[HSE06 at r²SCAN's lattice] alpha-Al2O3 in R-3c, C on the Al site next to Si on the Al site, charge -1, C1 symmetry: ⟨d(C–O)⟩ over 2 O neighbors of the defect C = 1.416 angstrom, ⟨d(Si–O)⟩ over 3 O neighbors of the defect Si = 1.614 angstrom